First-principles data

Q: What does MACE-MPA-0 (machine-learned potential) give for a neutral N interstitial in HfNb2WN4 (space group P-6m2) (32-atom cell, from the pure elements)?
A: The formation energy E_f is 1.2 eV.